Calculated properties

| formula | system | theory | remark | log10(s_r) at 300 °C, with s_r the reactive sticking coefficient without blocking by the layer |
|---|---|---|---|---|
| reaction Mo(C6H6)2* → Mo(cyclo[CCHCHCHCHCH])(C6H6)* + H* on Mo(110) precovered with 4.6 NH per nm² | in-plane cell area 1.75 nm² | harmonic transition-state theory on optB88-vdW//rev-vdW-DF2 | the same calculation in rev-vdW-DF2 missed its lab check on clean surfaces' barriers; any barrier to entering the layer is left out; may be too fast, as any rise to the separated fragments isn't counted | 0.0 |